r2SCAN predicts that HfNbC2 (space group R-3m) (+1% biaxial strain in the (11-20) plane) has a calculated energy gap of 0.00 eV. r2SCAN gives orthorhombic barium silicide (space group Pnma) (-3% [010] uniaxial strain) a distance from barium to the furthest atom in its first coordination sphere of 4.020 Å and a mean lateral strain ε_lat of 1.004 %. r2SCAN predicts that Ga₃ZnBa (space group I4mm) has a heat of formation of -0.45 eV/atom. LDA (VWN) gives niobium indium carbide (space group R-3m) (with the lattice vectors of Zr₂InC) a density of states N(E) averaged over approximately EF ± 0.2 eV of 0.740 states/eV per atom and a Fermi velocity averaged over the Fermi surface of 3.508 10⁵ m/s.